Calculated properties

compound & system & method & remark & E_seg vs. substitutional solute in bulk Ru (E_seg < 0: segregation favored) [eV] \\
\hline
Nb at the [1-210](10-13) STGB in hcp Ru (tilt axis [1-210], boundary plane (10-13)) & substitutional at the most open Ru site, one solute per 0.67 nm² & r2SCAN & this method missed its lab check & -0.59 \\
Mg segregant at the N-terminated Ru(0001)/TiN(111) coincidence interface & solute occupying the most open Ru site, one per 1.01 nm², surface cells matched 16:13, rotated by 13.9°, TiN strained 0.3% and 0.3% & r2SCAN & not checked against measurements; an idealized interface, with no sites tried inside the TiN & -0.43 \\
Ag at the coincidence-site-lattice interface Ru(0001)/bcc Ta(110) & substitution at the Ru site under greatest compression, one solute per 0.76 nm², 6:5 surface-cell ratio, relative rotation 19.5°, Ta under 0.2% and -1.8% strain & r2SCAN & not checked against measurements; an idealized interface, with no sites tried inside the Ta & -0.12 \\